Computed values

initially bare Si0.5Ge0.5(100), with buckled dimers (p(2×2)), after adsorbing 9.8 Br per nm², 1.23 nm² cell; r²SCAN+rVV10 (remark: a rebuilt layer, which a real surface needn't reach; from a provisional projection; one random arrangement of the alloy); mean ICOHP before surface modification of the Si–Ge and Si–Si backbonds that stay unbroken (surface Si that binds 1 of the added Br atoms) -5.29 eV; mean ICOHP of the unbroken Si–Ge and Si–Si backbonds after surface modification (surface Si bound to 1 of the added Br atoms) -5.37 eV